At the scalar-relativistic r²SCAN level, a two-atom system of uncharged Ne and V in free space (lowest-energy electronic state found) shows an energy spacing of the two most stable electronic configurations identified at an interatomic distance of 1.8 Å of 0.48 eV, an energy spacing of the two most stable electronic configurations identified at an interatomic distance of 2 Å of 0.42 eV, an energy spacing of the two most stable electronic configurations identified at an interatomic distance of 2.2 Å of 0.28 eV, an energy spacing of the two most stable electronic configurations identified at an interatomic distance of 2.4 Å of 0.18 eV and an energy spacing of the two most stable electronic configurations identified at an interatomic distance of 2.6 Å of 0.12 eV.
According to scalar-relativistic r²SCAN, a two-atom system of uncharged S and W in free space (lowest-energy electronic state found) has an energy spacing of the two most stable electronic configurations identified at an interatomic distance of 1.5 Å of 0.83 eV, an energy spacing of the two most stable electronic configurations identified at an interatomic distance of 1.6 Å of 0.84 eV, an energy spacing of the two most stable electronic configurations identified at an interatomic distance of 1.8 Å of 0.36 eV and an energy spacing of the two most stable electronic configurations identified at an interatomic distance of 2 Å of 0.17 eV.
At the scalar-relativistic r²SCAN level, a two-atom system of uncharged Ru and Au in free space (lowest-energy electronic state found) shows an energy spacing of the two most stable electronic configurations identified at an interatomic distance of 0.9 Å of 0.81 eV, an energy spacing of the two most stable electronic configurations identified at an interatomic distance of 1.3 Å of 0.84 eV, an energy spacing of the two most stable electronic configurations identified at an interatomic distance of 1.4 Å of 0.94 eV, an energy spacing of the two most stable electronic configurations identified at an interatomic distance of 1.5 Å of 0.97 eV, an energy spacing of the two most stable electronic configurations identified at an interatomic distance of 1.6 Å of 0.69 eV and an energy spacing of the two most stable electronic configurations identified at an interatomic distance of 1.8 Å of 0.02 eV.
According to scalar-relativistic r²SCAN, an isolated pair of neutral Ne and Rb atoms (lowest electronic state found) has an energy spacing of the two most stable electronic configurations identified at an interatomic distance of 0.25 Å of 0.97 eV, an energy spacing of the two most stable electronic configurations identified at an interatomic distance of 0.3 Å of 0.46 eV, an energy spacing of the two most stable electronic configurations identified at an interatomic distance of 0.35 Å of 0.63 eV, an energy spacing of the two most stable electronic configurations identified at an interatomic distance of 0.7 Å of 0.20 eV, an energy spacing of the two most stable electronic configurations identified at an interatomic distance of 0.8 Å of 0.45 eV and an energy spacing of the two most stable electronic configurations identified at an interatomic distance of 0.9 Å of 0.64 eV.
At the scalar-relativistic r²SCAN level, a two-atom system of uncharged Cl and Y in free space (lowest-energy electronic state found) shows an energy spacing of the two most stable electronic configurations identified at an interatomic distance of 1.1 Å of 0.14 eV, an energy spacing of the two most stable electronic configurations identified at an interatomic distance of 1.2 Å of 0.16 eV, an energy spacing of the two most stable electronic configurations identified at an interatomic distance of 1.3 Å of 0.17 eV, an energy spacing of the two most stable electronic configurations identified at an interatomic distance of 1.4 Å of 0.35 eV, an energy spacing of the two most stable electronic configurations identified at an interatomic distance of 1.5 Å of 0.52 eV and an energy spacing of the two most stable electronic configurations identified at an interatomic distance of 1.6 Å of 0.57 eV.
According to scalar-relativistic r²SCAN, a two-atom system of uncharged Fe and Tc in free space (lowest-energy electronic state found) has an energy spacing of the two most stable electronic configurations identified at an interatomic distance of 1.6 Å of 0.05 eV, an energy spacing of the two most stable electronic configurations identified at an interatomic distance of 1.8 Å of 0.02 eV and an energy spacing of the two most stable electronic configurations identified at an interatomic distance of 2 Å of 0.23 eV.
At the scalar-relativistic r²SCAN level, an isolated pair of neutral K and Lu atoms (lowest electronic state found) shows an energy spacing of the two most stable electronic configurations identified at an interatomic distance of 2.2 Å of 0.49 eV, an energy spacing of the two most stable electronic configurations identified at an interatomic distance of 2.4 Å of 0.54 eV, an energy spacing of the two most stable electronic configurations identified at an interatomic distance of 2.6 Å of 0.51 eV, an energy spacing of the two most stable electronic configurations identified at an interatomic distance of 2.8 Å of 0.42 eV, an energy spacing of the two most stable electronic configurations identified at an interatomic distance of 3 Å of 0.27 eV and an energy spacing of the two most stable electronic configurations identified at an interatomic distance of 3.25 Å of 0.03 eV.
At the scalar-relativistic r²SCAN level, a two-atom system of uncharged P and Rh in free space (lowest-energy electronic state found) shows an energy spacing of the two most stable electronic configurations identified at an interatomic distance of 0.6 Å of 0.69 eV, an energy spacing of the two most stable electronic configurations identified at an interatomic distance of 0.7 Å of 0.02 eV, an energy spacing of the two most stable electronic configurations identified at an interatomic distance of 0.8 Å of 0.26 eV, an energy spacing of the two most stable electronic configurations identified at an interatomic distance of 1 Å of 0.60 eV, an energy spacing of the two most stable electronic configurations identified at an interatomic distance of 1.1 Å of 0.06 eV and an energy spacing of the two most stable electronic configurations identified at an interatomic distance of 1.2 Å of 0.44 eV.
According to scalar-relativistic r²SCAN, a two-atom system of uncharged Rh and Lu in free space (lowest-energy electronic state found) has an energy spacing of the two most stable electronic configurations identified at an interatomic distance of 0.9 Å of 0.14 eV, an energy spacing of the two most stable electronic configurations identified at an interatomic distance of 1 Å of 0.27 eV, an energy spacing of the two most stable electronic configurations identified at an interatomic distance of 1.1 Å of 0.40 eV, an energy spacing of the two most stable electronic configurations identified at an interatomic distance of 1.2 Å of 0.49 eV, an energy spacing of the two most stable electronic configurations identified at an interatomic distance of 1.3 Å of 0.52 eV and an energy spacing of the two most stable electronic configurations identified at an interatomic distance of 1.4 Å of 0.60 eV.
According to scalar-relativistic r²SCAN, an isolated pair of neutral Ti and Re atoms (lowest electronic state found) has an energy spacing of the two most stable electronic configurations identified at an interatomic distance of 0.3 Å of 0.78 eV, an energy spacing of the two most stable electronic configurations identified at an interatomic distance of 0.35 Å of 0.13 eV, an energy spacing of the two most stable electronic configurations identified at an interatomic distance of 0.4 Å of 0.96 eV, an energy spacing of the two most stable electronic configurations identified at an interatomic distance of 0.45 Å of 0.48 eV, an energy spacing of the two most stable electronic configurations identified at an interatomic distance of 0.5 Å of 0.03 eV and an energy spacing of the two most stable electronic configurations identified at an interatomic distance of 0.6 Å of 0.06 eV.
At the scalar-relativistic r²SCAN level, a two-atom system of uncharged He and La in free space (lowest-energy electronic state found) shows an energy spacing of the two most stable electronic configurations identified at an interatomic distance of 0.1 Å of 0.18 eV, an energy spacing of the two most stable electronic configurations identified at an interatomic distance of 0.125 Å of 0.31 eV, an energy spacing of the two most stable electronic configurations identified at an interatomic distance of 0.15 Å of 0.16 eV, an energy spacing of the two most stable electronic configurations identified at an interatomic distance of 0.2 Å of 0.87 eV, an energy spacing of the two most stable electronic configurations identified at an interatomic distance of 0.3 Å of 0.68 eV and an energy spacing of the two most stable electronic configurations identified at an interatomic distance of 0.35 Å of 0.02 eV.
According to scalar-relativistic r²SCAN, an isolated pair of neutral Ca and V atoms (lowest electronic state found) has an energy spacing of the two most stable electronic configurations identified at an interatomic distance of 1.2 Å of 0.55 eV, an energy spacing of the two most stable electronic configurations identified at an interatomic distance of 1.3 Å of 0.38 eV, an energy spacing of the two most stable electronic configurations identified at an interatomic distance of 1.4 Å of 0.09 eV, an energy spacing of the two most stable electronic configurations identified at an interatomic distance of 1.5 Å of 0.21 eV, an energy spacing of the two most stable electronic configurations identified at an interatomic distance of 1.6 Å of 0.47 eV and an energy spacing of the two most stable electronic configurations identified at an interatomic distance of 1.8 Å of 0.75 eV.